DFT results

## B5N4P (Imm2), N-site Si (Si(N)) (site 2 of 2), substitution level 1/20
LDA results
remark: doubtful: it includes the strain energy of another functional's geometry
substitution energy: 8.03 eV

## SbP5 (Cm), P-site Te (Te(P)) (site 2 of 5), substitution level 1/30
SCAN+rVV10 results
remark: doubtful: it includes the strain energy of another functional's geometry
substitution energy: 0.93 eV

## CaZnIn5 (P4/mmm), Ca-site Y (Y(Ca)), substitution level 1/4
rev-vdW-DF2 results
remark: doubtful: it includes the strain energy of another functional's geometry
substitution energy: -0.17 eV

## boron monoselenide, B-site C (C(B)) in a sheet, substitution level 1/32
PBEsol results
substitution energy: 3.24 eV

## Y5ScN6 (C2/m), N-site Si (Si(N)) (site 2 of 2), substitution level 1/24
r²SCAN results
substitution energy: 6.33 eV

## Zr2TaC2N (P3m1), C-site B (B(C)) (next to 3 Ta and 3 Zr), substitution level 1/8
optB88-vdW results
remark: doubtful: it includes the strain energy of another functional's geometry
substitution energy: 0.50 eV

## BaV2P4O14 (P-1), Cl substituting for O (site 5 of 7), 1 in 28
TM results
remark: doubtful: it includes the strain energy of another functional's geometry
substitution energy: 3.73 eV

## half-Heusler TiPtGe (F-43m), Se substituting for Ti, 1 in 8
HSE06 results
remark: doubtful: it includes the strain energy of another functional's geometry
substitution energy: 3.40 eV

## palmierite-type strontium orthovanadate, Sr-site Rh (Rh(Sr)) (10-fold site), substitution level 1/6
r2SCAN+D3(BJ) results
substitution energy: 8.84 eV

## SrThBr6, I substituting for Br (next to 2 Th) in a sheet, 1 in 24
r²SCAN results
substitution energy: 0.66 eV

## CoCu3Al6 (P3m1), Al-site Si (Si(Al)) (site 6 of 6), substitution level 1/18
r2SCAN+rVV10 results
substitution energy: 0.95 eV

## ScHfN2 (P4/mmm), Hf-site Zr (Zr(Hf)), substitution level 1/8
PBEsol results
substitution energy: -0.01 eV

## Sc2IrAl (Fm-3m), Ta substituting for Sc, 1 in 16
PET-OMAD-S (machine-learned potential) results
substitution energy: 1.16 eV

## TiMnFe4 (F-43m), Ti-site Nb (Nb(Ti)), substitution level 1/4
PBEsol results
substitution energy: 0.21 eV

## zircon (ZrSiO4), Si-site Rh (Rh(Si)), substitution level 1/6
SevenNet-0 (machine-learned potential) results
substitution energy: 8.64 eV

## Hf6CuZn5 (C2/m), Ga substituting for Zn (site 1 of 3), 1 in 10
mBEEF results
remark: doubtful: it includes the strain energy of another functional's geometry
substitution energy: -0.66 eV

## ZrTiSi2O8 (Cm), Ti-site Ta (Ta(Ti)), substitution level 1/4
r²SCAN results
substitution energy: 1.38 eV

## In3GaAs2Sb2 (Pmm2), Te substituting for Sb, 1 in 8
PBEsol results
substitution energy: -0.11 eV

## Fr2ThAt6 (Fm-3m), At-site Se (Se(At)), substitution level 1/24
PET-MAD-S 1.6 (machine-learned potential) results
substitution energy: 1.11 eV

## ordered Zr0.8Ti0.2C (C2/m), Zr-site Hf (Hf(Zr)) (site 1 of 2), substitution level 1/12
PBEsol results
substitution energy: -0.15 eV

## zinc orthosilicate-V, Zn-site Mg (Mg(Zn)) (site 3 of 3), substitution level 1/8
r2SCAN+rVV10 results
substitution energy: -3.01 eV

## Pt2CuAl (P4/mmm), Cu-site Ni (Ni(Cu)), substitution level 1/8
HSE06 results
substitution energy: 0.29 eV

## TaMoN (P4/nmm), Mo-site Zr (Zr(Mo)), substitution level 1/8
GAM results
substitution energy: 0.84 eV

## Co2Al5 (P6_3/mmc), Al-site vanadium (next to 6 Al and 6 Co), substitution level 1/20
WC results
remark: doubtful: it includes the strain energy of another functional's geometry
substitution energy: 0.59 eV